Simulation summary

compound	space group	system	theory	mean nearest-neighbor separation [Å]	shortest Y–neighbor distance in the first coordination shell [Å]	maximum distance from Y to its first-shell neighbors [Å]
β-Y2Si2O7	C2/m	+2.25% shear strain between [010] and [100]	PBE	1.759	2.239	2.343